DFT results

compound & symmetry & case & expt. & functional & result \\
\hline
MoAl4 & Cm & - & - & r2SCAN & unit cell dimension a 5.239 angstrom; lattice constant b 17.70 angstrom; lattice parameter c 5.194 angstrom \\
MnCu2O5 & C2/m & - & - & r2SCAN & unit cell dimension a 9.250 angstrom; lattice constant b 6.444 angstrom; lattice parameter c 8.169 angstrom \\
Y4InSe3 & I4/mmm & S substituting for Se (site 2 of 2), 1 in 15 & - & r2SCAN & unit cell dimension a 5.882 angstrom; lattice parameter c 11.78 angstrom; average distance from the dopant site to its 6 nearest neighbors 2.871 angstrom; relative change in mean atomic volume -0.505 % \\
HfTa2NbN4 & P3m1 & - & - & r2SCAN & unit cell dimension a 2.992 angstrom; lattice parameter c 11.17 angstrom; density ρ 13.21 g/cc; mean distance to the closest neighbouring atom 2.204 angstrom; minimum distance between any two atoms 2.183 angstrom \\
HfRh6Ge3P & P-6m2 & - & - & r2SCAN & unit cell dimension a 7.039 angstrom; lattice parameter c 3.757 angstrom \\
BaZnIn4 & P2_1/m & Rb substituting for Ba, 1 in every 4 substituted & - & PBEsol & unit cell dimension a 4.658 angstrom; lattice constant b 7.532 angstrom; lattice parameter c 9.229 angstrom; average distance from the dopant site to its 15 nearest neighbors 3.631 angstrom; relative change in mean atomic volume 0.296 % \\
AgMnSnSe4 & Imma & Pb substituting for Ag, 1 in every 4 substituted & - & PBEsol & unit cell dimension a 7.569 angstrom; lattice constant b 8.051 angstrom; lattice parameter c 10.90 angstrom; average distance from the dopant site to its 4 nearest neighbors 2.774 angstrom; relative change in mean atomic volume 3.703 % \\
MgAg2SnSe4 & I-42m & Mn substituting for Ag, 1 in 10 & - & r2SCAN & unit cell dimension a 5.965 angstrom; lattice parameter c 12.35 angstrom; average distance from the dopant site to its 4 nearest neighbors 2.542 angstrom; relative change in mean atomic volume 0.183 % \\
BaHg2 & Imma & - & - & r2SCAN & unit cell dimension a 5.192 angstrom; lattice constant b 8.144 angstrom; lattice parameter c 8.936 angstrom \\
ScCr2AlS6 & R3 & - & - & r2SCAN & unit cell dimension a 6.133 angstrom; lattice parameter c 16.69 angstrom \\
BaAl2O4 & P6322 & P substituting for O (5-fold site), 1 in 24 & - & r2SCAN & unit cell dimension a 5.262 angstrom; lattice parameter c 9.184 angstrom; average distance from the dopant site to its 2 nearest neighbors 2.300 angstrom; relative change in mean atomic volume 5.586 % \\
Te4O9 & R-3 & - & a = 9.32, c = 14.486 Å (single crystal, X-ray diffraction) & r²SCAN+rVV10 & unit cell dimension a 9.314 angstrom; lattice parameter c 14.43 angstrom \\
Zr5Te6 & P-3m1 & Br substituting for Te (site 3 of 3), 1 in every 18 substituted & - & r2SCAN & unit cell dimension a 11.77 angstrom; lattice parameter c 7.177 angstrom; average distance from the dopant site to its 5 nearest neighbors 2.952 angstrom; relative change in mean atomic volume -0.567 % \\
yttrium triiodide & - & La substituting for Y in a sheet, 1 in every 8 substituted & - & HSE06 & unit cell dimension a 7.734 angstrom; height difference Δz between the highest and lowest atoms 3.627 angstrom; average distance from the dopant site to its 6 nearest neighbors 3.169 angstrom; areal strain based on area per atom 1.634 % \\
rutile tin(IV) oxide & - & Se substituting for Sn, 1 in every 8 substituted & - & HSE06 & unit cell dimension a 4.766 angstrom; lattice parameter c 3.187 angstrom; average distance from the dopant site to its 6 nearest neighbors 2.052 angstrom; relative change in mean atomic volume 0.407 % \\
MnCo & Pmma & - & - & PBEsol & unit cell dimension a 3.882 angstrom; lattice constant b 2.413 angstrom; lattice parameter c 4.269 angstrom; density ρ 9.460 g/cc; mean distance to the closest neighbouring atom 2.391 angstrom; minimum distance between any two atoms 2.389 angstrom \\